gas-phase dissociative ionization e⁻ + Sn(iPr)(NMe2) → Sn(iPr) + NMe2⁺ + 2 e⁻ by r2SCAN-D4//ωB97X-D3(BJ) (remark: not checked against measurements; a ground state's spin is unsure; the ion is taken intact, though it has a lower isomer) → thermochemical reaction threshold ΔE(0 K) 11.19 eV
hydroxylated monoclinic ZrO2(-111), with 4.5 bridging OH per nm², reaction O-H* + Hf(MeCp)2Me2 → O-Hf(MeCp)Me2* + MeCpH (Hf(MeCp)2Me2 = dimethylbis(methylcyclopentadienyl)hafnium), 1.33 nm² cell, gas at 10 Pa by transition-state theory on r2SCAN+rVV10 (remark: this method missed its lab check on sticking probabilities; a lower path may exist; with estimated vibrations) → log10(ν / s⁻¹) of the reaction out of the adsorbed state at 250 °C 11.6, log10 of the rate constant from the adsorbed state in s⁻¹ at 250 °C 1.3